DFT results

With B2GP-PLYP-D3(BJ)//ωB97X-D3(BJ), we obtain for dissociative electron attachment to gas-phase Ti(O)H2 yielding TiH2⁻ + O (remark: not checked against measurements; a ground state's spin is unsure) a thermochemical threshold energy at 0 K of 6.71 eV.
Calculations on the gas-phase reaction e + MnCl(CO)5 → CO⁺ + MnCl(CO)4 + 2e with r2SCAN-D4//ωB97X-D3(BJ) (remark: not checked against measurements) yield a thermochemical threshold energy at 0 K of 15.13 eV.